{"formula": "monoclinic hafnium oxide", "sg": "#14", "case": "(Al_{Hf} + Li_{i}) complex, in its lowest form at each charge", "xc": "HSE06", "remark": "not checked against measurements", "relaxation volume (charge +1, Fermi level at the valence band top) [Å³]": -1.2, "relaxation volume (charge +1, Fermi level at the conduction band bottom) [Å³]": -1.1}